DFT (r2SCAN) gives Sc10C3Sb4 (space group I4/mmm) a density of 4.89 g/cm³, a formation energy with respect to competing phases of 0 meV atom⁻¹, a cohesive energy per atom of 5.25 eV per atom and a DOS(EF) of 0.71 per eV per atom.

r2SCAN+rVV10 gives GaSn2Bi (space group I-42d, tetragonal) a net magnetization of 0.00 μB/atom.

DFT (r2SCAN) gives ZrFe3 (space group P3m1, trigonal) a density of 7.51 g/cm³, a formation energy with respect to competing phases of 18 meV atom⁻¹, a cohesive energy per atom of 5.06 eV per atom and a DOS(EF) of 0.46 per eV per atom.

DFT (r2SCAN) gives a Vac_Si^{×} center in K2Mg2Si2O7 (space group P-31m, trigonal) a change in total supercell magnetisation on introducing a vacancy of 0.00 μB.

DFT (r2SCAN) predicts that the Ni2Ga2Ge (11-20) surface (space group P-3m1, trigonal) (nonmagnetic calculation) has a vacuum work function of 4.69 eV.

RPBE predicts that Y3Pd2Ag3 (space group Cmcm, orthorhombic) (slab: large) has an O adsorption energy (RPBE) of -2.427 eV.

DFT (r2SCAN) gives the Ni3PdSn4 (0 0 1) surface (space group P2_1/m, monoclinic) (nonmagnetic calculation) a surface energy of 1.13 J/m^2.

PET-OMat, by classical dynamics at 300 K gives perovskite GdGaO3 (temperature: 1600) a linear expansion coefficient α at 300 K from uMLIP molecular dynamics of 12.5 ppm/K.

hybrid DFT (HSE06) gives Rb2Pt(CN)4 (space group Imma) a calculated min. direct gap of 3.20 eV and a calculated Eg^SOC of 3.01 eV.

r2SCAN+rVV10 gives Sn2As2Te5 (space group P-3m1, trigonal) a formation energy of -0.10 eV per atom.

DFT (r2SCAN) gives DyTh2 (space group P-3m1) a compression modulus of 51 GPa.

r2SCAN0 predicts that Ba15CrHf16O48 (space group I4mm, tetragonal) (remark: the magnetic order is undecided) has a net magnetization of 0.05 μB/atom.

DFT (r2SCAN) predicts that BaAl3Sn (space group I4mm) has a volume of 25.5 A^3/atom.

DFT (r2SCAN) predicts that Y3Ni6Sn5 (space group Immm) (element: Sn) has a ¹¹⁹Sn ΔδIS (max − min over sites) of 0.31 mm/s and a ¹¹⁹Sn Mössbauer quadrupole splitting ΔEQ of 1.50 mm/s.

hybrid DFT (HSE06) gives Ag2ZnIn2S5 (space group Cm, monoclinic) a calculated bandgap energy of 1.24 eV.

r2SCAN, against HSE06's band edges gives a Vac_Al center in AgHg2AlS4 (space group I-42m, tetragonal) a donor CTL below the CB minimum of 0.59 eV, an acceptor energy level EA measured from the top of the valence band of 0.97 eV and a deepest defect transition level, from the nearer of the VBM and CBM of 0.75 eV.

RPA, on RPBE's structures gives the Zr6CN2 (0 0 1) surface (space group P4_2/mnm, tetragonal) (sites: 2) a CO adsorption energy E_ads calculated within the random-phase approximation (RPA) of -1.97 eV.

DFT (r2SCAN) predicts that the HoCo2Si2 (0 0 1) surface (space group I4/mmm, tetragonal) (nonmagnetic calculation) has a surface energy of 1.88 J/m^2.

hybrid DFT (HSE06) predicts that MoGa15Si8Te8 (space group C2, monoclinic) has a calculated bandgap energy of 0.15 eV.

DFT (r2SCAN) predicts that the inverse spinel FeGa2O4 (0 0 1) surface (space group Imma, orthorhombic) has a vacuum work function of 5.68 eV.

DFT-PBEsol gives the (111) surface of B2 NiGa (space group Pm-3m) (no spin) a vacuum work function of 4.63 eV.

r2SCAN+rVV10 predicts that the BaMg2P2 (10-11) surface (space group P-3m1, trigonal) has a valence band maximum below the vacuum level of 3.80 eV.

DFT (r2SCAN) gives Sc4SeS2 (space group Cmcm, orthorhombic) a density of 4.00 g/cm³, a formation energy with respect to competing phases of 74 meV atom⁻¹, a cohesive energy per atom of 5.19 eV per atom and a DOS(EF) of 0.49 per eV per atom.

DFT (r2SCAN) predicts that Er5S7 (space group C2/m, monoclinic) has a compression modulus of 87 GPa.